First-principles data

PBE0-D3(BJ) on r²SCAN+rVV10 geometries predicts that the reaction Si-CH3 + H2O → Si-OH + CH4 of one molecule with one Si-CH3 bond in porous methylated silica glass (SiCOH) containing two CH3 groups per three Si (modeled by Si<sub>27</sub>C<sub>18</sub>O<sub>45</sub>H<sub>54</sub>) (lowest value found among bonds of this type) (remark: barely checked against measurements; the glass is a bond-switching model; probably about 0.2 eV too low, to judge by coupled cluster on molecules; includes a lasting rearrangement of the glass) has a transition-state energy (relative to the free gas and the empty glass) of 1.71 eV.